RbCuScN2 in No. 115 by HSE06 => magnetic moment 0.20 μB/atom
Cr4S3Se3 in No. 146, uniaxial [0001] strain of +1.6%, laterally clamped by LAK => magnetic moment 0.00 μB/atom
beta-iron monoboride in No. 62, (001) plane strained biaxially by -1.5% by PBE => magnetic moment 0.58 μB/atom; vs experimental value: unstrained FeB (FeB type, Pnma): saturation moment per atom 0.56 μB (bulk magnetic measurements)
Co3PO7 in No. 160, at the lattice parameters of Fe3PO7 by PBE (remark: doubtful) => magnetic moment 0.93 μB/atom
GdAgAl in No. 11 by PBE+U => magnetic moment 0.00 μB/atom
MnFe2CoGe2 in No. 156 by LDA => magnetic moment 0.67 μB/atom
BaLaNi2S6 in No. 225, at the lattice parameters of CaLaNi2S6 by PBEsol => magnetic moment 0.00 μB/atom
TiV2NbO8 in No. 12, (010) plane strained biaxially by +0.8% by PBE => magnetic moment 0.25 μB/atom
Mn4Se3Te, atomically thin sheet by PBEsol => magnetic moment 0.69 μB/atom
CoZnO2 in No. 1, at the lattice parameters of MnZnO2 by r2SCAN+rVV10 => magnetic moment 0.00 μB/atom
BaMnS3 in P63/mmc by r2SCAN => magnetic moment 0.60 μB/atom
Fe2PtNi in No. 10, +1.5% [010] uniaxial strain by PBEsol => magnetic moment 1.61 μB/atom
Mn2SeTe in P2/m by rSCAN => magnetic moment 0.00 μB/atom
BaSr2VAs3 in No. 64 by PBE => magnetic moment 0.29 μB/atom
BaMnAsCl in No. 8, (001)-plane biaxial strain: +3.6%, cell clamped out of plane by HSE06 => magnetic moment 0.00 μB/atom
CoZn2O3 in No. 8 by PBEsol => magnetic moment 0.00 μB/atom
MnPt4 in I4/mmm by PBEsol => magnetic moment 0.76 μB/atom
Y166 in No. 191, +2.4% [0001] uniaxial strain by PBEsol => magnetic moment 1.03 μB/atom
Rb2AgMnF6 in Fm-3m by r2SCAN => magnetic moment 0.40 μB/atom
titanium(III) oxyfluoride in No. 166, (0001) plane strained biaxially by +1% by PBEsol => magnetic moment 0.33 μB/atom
Fe3Ni5Pt8 in No. 38 by PBEsol => magnetic moment 0.93 μB/atom
CoPdPt in No. 156 by r2SCAN => magnetic moment 0.91 μB/atom
tetramanganese nitride in No. 221 by r2SCAN => magnetic moment 2.82 μB/atom; vs experimental value: saturation moment per atom 0.2 μB (0 K)
Ti2TaCo3 in No. 123, at the lattice parameters of Ti2TaRu3 by PBE => magnetic moment 0.39 μB/atom
Hf2VTiO8 in Pmm2 by PBE => magnetic moment 0.08 μB/atom
CoV2RuO6 in R3, +2% biaxial strain in the (0001) plane by HSEsol (remark: doubtful) => magnetic moment 0.30 μB/atom
HfFe6Ga6 in No. 71, (001)-plane biaxial strain: +3%, cell clamped out of plane by LAK => magnetic moment 1.10 μB/atom
WCo2 in No. 164 by r2SCAN (remark: doubtful) => magnetic moment 1.01 μB/atom
ScNi5 in No. 191, -0.8% [0001] uniaxial strain by RPBE => magnetic moment 0.27 μB/atom
spinel cadmium selenochromite, +2% [111] uniaxial strain by PBE => magnetic moment 0.86 μB/atom; vs experimental value: unstrained CdCr2Se4 (spinel, Fd-3m): saturation moment per atom 0.771 μB (4 K)
Ca5Fe2Cd in No. 140 by PBE => magnetic moment 0.55 μB/atom
MnNiSe2 in R-3m by PBE+SOC (remark: doubtful) => magnetic moment 0.77 μB/atom